Calculated properties

PdTl2ClBr3 [Amm2]
functional: HSE06
ΔHf: -0.9 eV per atom

BiFr2F6 [P-3m1]
functional: PBEsol
ΔHf: -2.4 eV per atom

Sn2La2Sr [P4/mbm]
functional: PBEsol
ΔHf: -0.7 eV per atom

KBr3 [R-3m]
functional: HSE06
ΔHf: -1.0 eV per atom